Computed values

Calculations on Cs₃PdF₅ (space group P4/mbm) with r2SCAN+rVV10 yield a formation energy per atom of -2.53 eV atom⁻¹.